DFT results

| compound | symmetry | case | method | remark | result |
|---|---|---|---|---|---|
| monoclinic AlHfTi$_{2}$N$_{4}$ | P2/m, No. 10 | - | optPBE-vdW | - | electronic DOS in a window of about ±0.2 eV centered on the Fermi energy 0.394 states/eV per atom |
| orthorhombic TiTaIrNi$_{5}$ | Pmm2, No. 25 | -1.5% biaxial strain in the (010) plane | HSE12 | - | electronic DOS in a window of about ±0.2 eV centered on the Fermi energy 0.179 states/eV per atom; energy relative to the unstrained structure 7.070 meV per atom; mean in-plane stress σ$_{∥}$ (positive = tensile) -6.504 GPa |
| tetragonal YbNi$_{2}$As$_{2}$ | I4/mmm, No. 139 | +2% biaxial strain in the (100) plane | rSCAN | - | electronic DOS in a window of about ±0.2 eV centered on the Fermi energy 0.506 states/eV per atom |
| Hf3Ti3Ge2Si | P-62m | - | LDA | - | electronic DOS in a window of about ±0.2 eV centered on the Fermi energy 0.532 states/eV per atom |
| orthorhombic HfV$_{2}$C$_{2}$ | Immm, No. 71 | - | PBEsol | - | electronic DOS in a window of about ±0.2 eV centered on the Fermi energy 0.341 states/eV per atom |
| orthorhombic Zr$_{2}$WGe$_{6}$ | C222, No. 21 | - | HSE06 | - | electronic DOS in a window of about ±0.2 eV centered on the Fermi energy 0.200 states/eV per atom |
| tetragonal V$_{3}$Cr$_{2}$ | I4/mmm, No. 139 | - | r²SCAN+rVV10 | - | electronic DOS in a window of about ±0.2 eV centered on the Fermi energy 1.163 states/eV per atom |
| inverse Heusler Fe2CoSi | F-43m | +3% biaxial strain in the (001) plane, other dimensions held | PBEsol | - | electronic DOS in a window of about ±0.2 eV centered on the Fermi energy 0.449 states/eV per atom; mean magnitude of the group velocity on the Fermi surface 3.792 10⁵ m/s; spin polarization P close to the Fermi level 35.11 %; largest on-site spin moment 2.641 μ_B; MAE (positive for easy axis) -0.008 meV per atom; K$_{u}$ -0.112 MJ/m³ |
| rhombohedral V$_{5}$C$_{3}$P$_{2}$ | R$\bar{3}$m, No. 166 | - | r2SCAN | - | electronic DOS in a window of about ±0.2 eV centered on the Fermi energy 0.578 states/eV per atom |
| tetragonal YTiPt$_{6}$ | P4/mmm, No. 123 | +2.25% shear strain between [110] and [001] | r²SCAN+SOC | - | electronic DOS in a window of about ±0.2 eV centered on the Fermi energy 0.494 states/eV per atom; energy relative to the unstrained structure 2.729 meV per atom; shear stress σ$_{s}$ 2.428 GPa |
| TaIr2Al5 | I4/mmm | - | MS-PBEl | - | electronic DOS in a window of about ±0.2 eV centered on the Fermi energy 0.150 states/eV per atom |
| tetragonal AgCu$_{2}$GaTe$_{4}$ | I$\bar{4}$2m, No. 121 | - | rMS-RPBEl | - | electronic DOS in a window of about ±0.2 eV centered on the Fermi energy 0.600 states/eV per atom |
| rhombohedral CoPd$_{5}$ | R32, No. 155 | at 12 GPa | rSCAN | - | electronic DOS in a window of about ±0.2 eV centered on the Fermi energy 1.027 states/eV per atom; spin polarization P close to the Fermi level -72.13 %; largest on-site spin moment 2.358 μ_B |
| tetragonal MgVRh$_{4}$Ga$_{2}$ | P4/mmm, No. 123 | - | r2SCAN | - | electronic DOS in a window of about ±0.2 eV centered on the Fermi energy 0.430 states/eV per atom; spin polarization P close to the Fermi level 56.27 %; largest on-site spin moment 1.080 μ_B |
| tetragonal FeCo$_{2}$Pd | P4/mmm, No. 123 | on the lattice of FeCo2Ni | r2SCAN | - | electronic DOS in a window of about ±0.2 eV centered on the Fermi energy 0.648 states/eV per atom; mean magnitude of the group velocity on the Fermi surface 4.658 10⁵ m/s; spin polarization P close to the Fermi level -62.56 %; largest on-site spin moment 2.900 μ_B |
| tetragonal Pt$_{8}$Cu | I4/mmm, No. 139 | - | r2SCAN | - | electronic DOS in a window of about ±0.2 eV centered on the Fermi energy 1.136 states/eV per atom; Hill shear modulus 79.28 GPa; Young's modulus (Voigt–Reuss–Hill average) 216.0 GPa; elastic constant C$_{11}$ 375.8 GPa; elastic constant C$_{12}$ 184.5 GPa; elastic constant C$_{13}$ 223.5 GPa |
| orthorhombic HfTiNi$_{2}$Si$_{2}$ | Amm2, No. 38 | -1.5% biaxial strain in the (001) plane | LDA | - | electronic DOS in a window of about ±0.2 eV centered on the Fermi energy 0.541 states/eV per atom |
| WGaF6 | F-43m | - | r²SCAN+SOC | - | electronic DOS in a window of about ±0.2 eV centered on the Fermi energy 1.303 states/eV per atom |
| orthorhombic ZrVW | Imma, No. 74 | -1.2% uniaxial strain along [001] | r2SCAN | - | electronic DOS in a window of about ±0.2 eV centered on the Fermi energy 1.190 states/eV per atom; energy relative to the unstrained structure 0.917 meV per atom; tension-positive uniaxial stress -1.404 GPa |
| hexagonal FeMg$_{6}$Ge$_{2}$ | P$\bar{6}$2m, No. 189 | - | HSE03 | doubtful: the run may have ended in a false, metastable or unconverged electronic or spin state | electronic DOS in a window of about ±0.2 eV centered on the Fermi energy 0.371 states/eV per atom; spin polarization P close to the Fermi level -11.95 %; largest on-site spin moment 2.932 μ_B |
| orthorhombic LaTiO$_{3}$ | Imma, No. 74 | on the lattice of LaGaO3 | r2SCAN | - | electronic DOS in a window of about ±0.2 eV centered on the Fermi energy 0.435 states/eV per atom; Hill shear modulus 26.97 GPa; Young's modulus (Voigt–Reuss–Hill average) 77.81 GPa; isotropic Poisson ratio (VRH) 0.443; longitudinal wave velocity of the polycrystalline aggregate 6.293 km s⁻¹; v$_{t}$ (polycrystal) 2.019 km s⁻¹ |
| PtPdPb4 | P4/mmm | - | SCAN | - | electronic DOS in a window of about ±0.2 eV centered on the Fermi energy 0.496 states/eV per atom |
| tetragonal HfFeIr$_{2}$Co$_{2}$Al$_{2}$ | P$\bar{4}$m2, No. 115 | - | PBEsol | - | electronic DOS in a window of about ±0.2 eV centered on the Fermi energy 0.722 states/eV per atom; spin polarization P close to the Fermi level -37.96 %; largest on-site spin moment 2.879 μ_B |
| monoclinic Ir$_{2}$Ni | C2/m, No. 12 | - | PBEsol | - | electronic DOS in a window of about ±0.2 eV centered on the Fermi energy 1.595 states/eV per atom; largest on-site spin moment 0.016 μ_B |